First-principles data

## RbEuIrH6 in No. 216
DFT (r2SCAN) results
magnetisation: 0.67 T

## TaFe2 in No. 227
DFT (r2SCAN) results
magnetisation: 1.20 T
spin polarisation at Fermi level: 41 %

## CsCu2PtCl8 in No. 148
r2SCAN+U+rVV10 results
magnetisation: 0.040 T
spin polarisation at Fermi level: -100 %

## Na4Ac3NpS8 in No. 166
r2SCAN+rVV10 results
magnetisation: 0.11 T

## SrSn2F11 in No. 65
DFT (r2SCAN) results
magnetisation: 0.048 T

## Ti12Al3Sn in No. 47
DFT (r2SCAN) results
magnetisation: 0.56 T
spin polarisation at Fermi level: 42 %

## V(PO4)F in P-1
r2SCAN+U results
magnetisation: 0.15 T

## ZnNiCr4S8 in No. 216
DFT (r2SCAN) results
magnetisation: 0.48 T